First-principles data

Rb₂Na₂CeS₄ (C2/m, no. 12) was studied in r²SCAN+rVV10 shifted to the HSE06 gap, where its computed blueshift of the absorption onset from the bandgap equals 0.26 eV, its direct absorption onset at α = 10 μm⁻¹ equals 2.60 eV, its α at 589 nm (direct transitions only) equals 0.00 per μm and its ideal PCE at 0.5 μm absorber thickness (direct transitions only) equals 12.7 %.